| formula | symmetry | case | method | mean interatomic distance between silver and its 12 nearest neighbouring atoms [Å] |
|---|---|---|---|---|
| monoclinic VAg2 | C2/m | - | r2SCAN | 2.874 |
| Ni4CuAgPb2 | Pmm2 | 1 + 1 superlattice | r2SCAN | 2.813 |